Q: What does r²SCAN+D3(BJ)-ATM give for BiSbOSe<sub>2</sub> [Cmc2<sub>1</sub>, No. 36] (remark: doubtful)?
A: The mean electronic relative permittivity is 13.78 and the long-wavelength refractive index (mean over directions) is 3.712.